Calculated properties

| Compound | Space group | Case | Functional | Result |
|---|---|---|---|---|
| HfTiS2Se2 | Pm | sheet, 1 layer | PBE+D3(BJ) | mean NN distance 2.496 Å; thickness between the outermost atoms 3.055 Å; lattice parameter a 3.557 Å; b lattice parameter 6.152 Å |
| Al2O3 | - | (100)-oriented film, thickness ~12 Å, Ga replacing the outermost Al atoms | DFT (PBE) | mean NN distance 1.810 Å; thickness between the outermost atoms 9.865 Å; distance from a substituent to the closest unsubstituted atom of the slab 1.942 Å |
| In2PN | P-4m2 | neutral nitrogen-site vacancy (V_N), 32-site supercell | DFT (PBE) | average outward breathing displacement of the defect's nearest neighbours 0.074 Å; largest host-atom relaxation distance 0.159 Å |
| ordered Mo0.75W0.25Si2 | Immm | - | PET-MAD-S 1.6 (machine-learned potential) | ΔEf -0.4 eV per atom |
| GaAlAsSb | R3m | - | MACE-MPA-0 (machine-learned potential) | softest optical mode frequency at q = 0 (negative if unstable) 55.37 cm⁻¹ |
| Ge3SSeTe | Cm | - | MACE-MPA-0 (machine-learned potential) | softest optical mode frequency at q = 0 (negative if unstable) 37.80 cm⁻¹ |
| HfZrS4 | P-3m1 | - | rev-vdW-DF2 | lattice parameter a 3.634 Å; lattice parameter c 11.63 Å |
| ordered Si0.5Ge0.5 | Imm2 | - | DFT (PBEsol) | ΔEf 0.0 eV per atom |